DFT results

At the DFT (PBEsol) level, Ba2PbBi2 (No. 72) shows a formation energy from the elements of -0.64 eV per atom.